Calculated properties

In experiments on CsSc(SO4)2 (trigonal, anhydrous alum type, P321), the density is 3.065 g/cm³ (293 K, pycnometry). Calculations on CsSc(SO4)2 (space group P-3) with r2SCAN yield a density of 3.12 g/cm³, an energy above competing phases of -37 meV/atom and a cohesive energy of 5.00 eV/atom.

Calculations on antiperovskite Mg$_{3}$AsN with r²SCAN+rVV10 yield a density of 3.64 g/cm³, an energy above competing phases of -49 meV/atom and a cohesive energy of 3.58 eV/atom.

With r2SCAN, we obtain for PbHf$_{2}$O$_{6}$ (space group P4$_{2}$/mnm) a density of 9.32 g/cm³, an energy above competing phases of 52 meV/atom and a cohesive energy of 6.42 eV/atom.

Calculations on Ba$_{6}$Ni$_{2}$O$_{9}$ (space group I4/m) with r²SCAN+U yield a density of 5.94 g/cm³ and an energy above competing phases of 18 meV/atom.